| Formula | Symmetry | System | Functional | Remark | one-third of the trace of the ⁵⁹Co hyperfine tensor [MHz] | b(⁵⁹Co) (defined by A∥ = a + 2b) [MHz] |
|---|---|---|---|---|---|---|
| monoclinic HfO2 | P21/c | Co in an interstitial position (Co(i)), charge 0, spin 1/2, about C1 symmetry, nucleus: Co with 4 O at 1.92 to 2.16 Å and 5 Hf at 2.60 to 2.75 Å, part of the defect and with the most spin | HSE06 | transition-metal guests' couplings missed their lab check; the orbital term is left out, and may be large | -470 | 70.1 |
| cubic In2O3 | - | Co substitutional on In (Co(In)), charge 0, spin 2, on the In site with 6 O at a mean 2.18 Å, about S6 symmetry, nucleus: Co with 6 O at 2.06 to 2.08 Å, part of the defect and with the most spin | PBEsol on HSE06 geometries | transition-metal guests' couplings missed their lab check; the orbital term is left out, and may be large | -130 | -38.5 |
| wurtzite OZn | - | Co substitutional on Zn (Co(Zn)), charge 0, spin 3/2, about C3v symmetry, nucleus: Co with 4 O at 1.97 to 1.99 Å, part of the defect and with the most spin | DD-PBE0 on HSE06 geometries | transition-metal guests' couplings missed their lab check; the orbital term is left out, and may be large | -145 | -3.31 |
| 4H-CSi | P63mc | Co substitutional on Si (Co(Si)), 4H polytype, charge 0, spin 1/2, on the hexagonal site of Si, about Cs symmetry, nucleus: Co with 4 C at 1.92 to 1.96 Å, part of the defect and with the most spin | r2SCAN on HSE06 geometries | transition-metal guests' couplings missed their lab check; may be spin-contaminated; the orbital term is left out, and may be large; in a test radical the isotropic part was over 25% off the all-electron value | -60.7 | 94.6 |